DFT results

formula & space group & functional & net magnetic moment [μB per atom] \\
\hline
tetragonal Co1 Cu2 Pt1 & I-4m2 & HSE06 hybrid DFT & 0.6 \\